Calculated properties

When bis(ethylcyclopentadienyl)ruthenium adsorbed on a full inhibitor layer of hexanethiol (bound by HexSH → C6H13S* + ½ H2; 5.7 per nm²), less one molecule per cell, on Ru (0001), bare (surface cell area 1.57 nm²) is calculated with transition-state theory on optB88-vdW//r2SCAN+rVV10 (remark: not checked against measurements; with estimated vibrations), the decadic logarithm of the molecular desorption rate constant in s⁻¹ at 150 °C is 10.6, the decadic logarithm of the molecular desorption rate constant in s⁻¹ at 250 °C is 12.1 and the decadic logarithm of the molecular desorption rate constant in s⁻¹ at 350 °C is 13.0. When Mo(CO)6 adsorbed on a full inhibitor layer of ethanethiol (bound by EtSH → C2H5S* + ½ H2; 6.1 per nm²), less one molecule per cell, on W (110), bare (surface cell area 1.48 nm²) is calculated with transition-state theory on optB88-vdW//r2SCAN+rVV10 (remark: not checked against measurements; with estimated vibrations), the decadic logarithm of the molecular desorption rate constant in s⁻¹ at 150 °C is 12.9. When SiH3(NSi2H6) adsorbed on silicon (100) surface, 2×1 dimer reconstruction, with one hydrogen atom on each dimer atom (surface cell area 1.18 nm²) is calculated with transition-state theory on HSE06-D3(BJ)//r2SCAN+rVV10 (remark: not checked against measurements), the decadic logarithm of the molecular desorption rate constant in s⁻¹ at 150 °C is 10.6, the decadic logarithm of the molecular desorption rate constant in s⁻¹ at 250 °C is 11.9 and the decadic logarithm of the molecular desorption rate constant in s⁻¹ at 350 °C is 12.7. We ran transition-state theory on rev-vdW-DF2//r2SCAN+rVV10 on H2 adsorbed on methylated amorphous SiO2 (a model of SiOCH), with 2.8 Si-CH3 and 1.4 OH per nm², carrying the product of O-H* + Ru(tmm)(CO)3 → O-Ru(CO)3(tmm·H)* (1.45 nm² cell) (remark: not checked against measurements; one patch of a glass that a learned potential made; the precursor's own reaction is doubtful; the slab may have a lower form) and found that its decadic logarithm of the molecular desorption rate constant in s⁻¹ at 150 °C is 12.9, its decadic logarithm of the molecular desorption rate constant in s⁻¹ at 250 °C is 12.9, its decadic logarithm of the molecular desorption rate constant in s⁻¹ at 350 °C is 12.8 and its decadic logarithm of the molecular desorption rate constant in s⁻¹ at 450 °C is 12.7. When bis(ethylcyclopentadienyl)ruthenium adsorbed on a full inhibitor layer of diethyl sulfide (bound by Et2S → C4H9S* + ½ H2; 2.7 per nm²) on Cu (111), bare (surface cell area 1.48 nm²) is calculated with transition-state theory on rev-vdW-DF2//r2SCAN+rVV10 (remark: not checked against measurements; with estimated vibrations), the decadic logarithm of the molecular desorption rate constant in s⁻¹ at 150 °C is 12.5. We ran transition-state theory on optB88-vdW//r2SCAN+rVV10 on tetrakis(ethylmethylamido)hafnium adsorbed on a full inhibitor layer of trimethoxy(propyl)silane (bound by Si(nPr)(OMe)3 + H* → SiC5H13O2* + CH4O; 2.5 per nm²) on a-HfO2 with an OH site density of 6.7 sites/nm² (surface cell area 1.19 nm²) (remark: not checked against measurements; one patch of a glass that a learned potential made; with estimated vibrations) and found that its decadic logarithm of the molecular desorption rate constant in s⁻¹ at 150 °C is 9.2, its decadic logarithm of the molecular desorption rate constant in s⁻¹ at 250 °C is 11.3 and its decadic logarithm of the molecular desorption rate constant in s⁻¹ at 350 °C is 12.8. When tricarbonyl(trimethylenemethane)ruthenium adsorbed on a full inhibitor layer of butyltrihydroxysilane (bound by Si(nBu)(OH)3 + NH2* → SiC4H11O3* + NH3; 3.4 per nm²) on a-Si3N4 with an areal density of 4.3 per nm² for NH2 and 4.3 per nm² for NH (surface cell area 1.16 nm²) is calculated with transition-state theory on r2SCAN+rVV10 (remark: not checked against measurements; one patch of a glass that a learned potential made; the slab has a lower form; with estimated vibrations), the decadic logarithm of the molecular desorption rate constant in s⁻¹ at 150 °C is 12.4. When tetrakis(dimethylamido)hafnium adsorbed on a full inhibitor layer of acetic acid (bound by AcOH + OH* → C2H3O2* + H2O; 5.4 per nm²) on amorphous Al2O3 with 7.2 OH per nm² (1.11 nm² cell) is calculated with transition-state theory on HSE06-D3(BJ)//r2SCAN+rVV10 (remark: not checked against measurements; one patch of a glass that a learned potential made; the reference layer relaxed to a lower form; the slab has a lower form; with estimated vibrations), the decadic logarithm of the molecular desorption rate constant in s⁻¹ at 150 °C is 12.7. When MoCl5 adsorbed on a full inhibitor layer of (dimethylamino)trimethylsilane (bound by SiMe3(NMe2) + H* → SiC3H9* + C2H7N; 3.0 per nm²) on hydroxylated (-111) surface of monoclinic ZrO2, with 4.5 bridging OH groups per nm² (surface cell area 1.33 nm²) is calculated with transition-state theory on HSE06-D3(BJ)//r2SCAN+rVV10 (remark: not checked against measurements; with estimated vibrations), the decadic logarithm of the molecular desorption rate constant in s⁻¹ at 250 °C is 12.6. We ran transition-state theory on optB88-vdW//r2SCAN+rVV10 on tricarbonyl(trimethylenemethane)ruthenium adsorbed on a full inhibitor layer of acetic acid (bound by AcOH → C2H3O2* + ½ H2; 5.6 per nm²) on TiN(100) (clean surface) (surface cell area 1.78 nm²) (remark: not checked against measurements; with estimated vibrations) and found that its decadic logarithm of the molecular desorption rate constant in s⁻¹ at 150 °C is 11.6 and its decadic logarithm of the molecular desorption rate constant in s⁻¹ at 250 °C is 12.8. We ran transition-state theory on rev-vdW-DF2//r2SCAN+rVV10 on H2O adsorbed on a full inhibitor layer of 3-hexyne (bound by hexyne → C6H9* + ½ H2; 3.3 per nm²) on Mo (110), bare (surface cell area 1.54 nm²) (remark: r2SCAN+rVV10 missed its lab check on layers' densities and losses) and found that its decadic logarithm of the molecular desorption rate constant in s⁻¹ at 150 °C is 12.8.